First-principles data

Calculations on the (123) surface of La3Pt4Zn7 (space group Immm) with DFT (r2SCAN) yield a work function of 3.45 eV.
Calculations on the AlTiGe(1 1 1) surface (space group Cmcm, no. 63) with DFT (r2SCAN) yield a work function of 4.15 eV.
With DFT (r2SCAN), we obtain for the FeMo₅Ta₆(1 2 3) surface (space group Immm, no. 71) a work function of 4.63 eV.
Calculations on the Cu₂Pt₃Ba(202̄1) surface (space group P6/mmm, no. 191) with DFT (r2SCAN) yield a work function of 3.81 eV.
With DFT (r2SCAN), we obtain for the (40-1) surface of CaCu2Sn2 (space group C2/m) a work function of 3.83 eV.
Calculations on the AlCoFe₃(112̄0) surface (space group R3̄m, no. 166) with DFT (r2SCAN) yield a work function of 4.70 eV.
With DFT (r2SCAN), we obtain for the Zn₃NiTi₈(1 1 0) surface (space group P4/mmm, no. 123) (spin polarisation off) a work function of 4.23 eV.
Calculations on the Ti₃O(112̄3) surface (space group P312, no. 149) with DFT (r2SCAN) yield a work function of 3.78 eV.
Calculations on the Pt₇Sc₃Si₄(0 0 1) surface (space group C2/m, no. 12) with DFT (r2SCAN) yield a work function of 3.72 eV.
With DFT (r2SCAN), we obtain for the (132) surface of Zr3SiO (space group Cmcm) a work function of 3.45 eV.
Calculations on the CdAu₂Zr(2 1 1) surface (space group Fm3̄m, no. 225) with DFT (r2SCAN) yield a work function of 4.05 eV.
With DFT (r2SCAN), we obtain for the C14 Mn₂Ti(213̄0) surface a work function of 3.84 eV.
Calculations on the Zr₃N₂(112̄6) surface (space group R3̄c, no. 167) with DFT (r2SCAN) yield a work function of 2.93 eV.
Calculations on the Pt₄Ba₃Sb₄(1 0 1) surface (space group Immm, no. 71) with r²SCAN+rVV10 yield a work function of 2.17 eV.
Calculations on the Cu₈Ni(011̄2) surface (space group P3̄m1, no. 164) with DFT (r2SCAN) yield a work function of 4.77 eV.
Calculations on the AlCo₂Sc₆(1 0 0) surface (space group Immm, no. 71) with DFT (r2SCAN) yield a work function of 2.87 eV.
Calculations on the RhNbP(0 1 2) surface (space group Pnma, no. 62) with DFT (r2SCAN) yield a work function of 4.31 eV.
Calculations on the (0001) surface of hcp Re (space group P63/mmc) with DFT (r2SCAN) yield a work function of 4.98 eV. In the lab, the (0001) surface of Re (P63/mmc) shows a work function of 5.5 eV (hcp, (0001) face, highest reported value).
With DFT (r2SCAN), we obtain for the PbHo₃N(1 1 0) surface (space group Pm3̄m, no. 221) a work function of 2.91 eV.
With DFT (r2SCAN), we obtain for the (11-2) surface of Nb2NiP (space group P21/m) (no spin) a work function of 4.33 eV.
With DFT (r2SCAN), we obtain for the Cu₁₈ScSr₁₇P₁₈(101̄0) surface (space group P3̄m1, no. 164) a work function of 3.05 eV.
With DFT (r2SCAN), we obtain for the Cr3Si-type Nb₃Si(3 1 0) surface a work function of 3.95 eV.
With r²SCAN+rVV10, we obtain for the (10-13) surface of Tm3N2 (space group P-3m1) a work function of 2.79 eV.
Calculations on the (201) surface of Sc3TiN4 (space group Cmmm) with DFT (r2SCAN) yield a work function of 2.49 eV.
Calculations on the BiSnZnAs(112̄0) surface (space group R3m, no. 160) with r²SCAN+rVV10 yield a work function of 4.43 eV.
Calculations on the Mg₅SrGe₂(1 3 0) surface (space group Immm, no. 71) with DFT (r2SCAN) yield a work function of 3.51 eV.
Calculations on the AgHf₂N(0 0 1) surface (space group Cmcm, no. 63) with DFT (r2SCAN) yield a work function of 3.75 eV.
Calculations on the (010) surface of MnRhBi3 (space group Cmmm) with r²SCAN+rVV10 yield a work function of 4.04 eV.
Calculations on the (311) surface of Zr2S3 (space group Fddd) with DFT (r2SCAN) yield a work function of 4.36 eV.
With DFT (r2SCAN), we obtain for the Fe₂GdGeC(1 1 2) surface (space group Cmcm, no. 63) a work function of 3.93 eV.
With r²SCAN+rVV10, we obtain for the WNb₃(3 3 1) surface (space group Fm3̄m, no. 225) a work function of 4.26 eV.
With r²SCAN+rVV10, we obtain for the OsGd₂(1 1 0) surface (space group Fm3̄m, no. 225) a work function of 3.00 eV.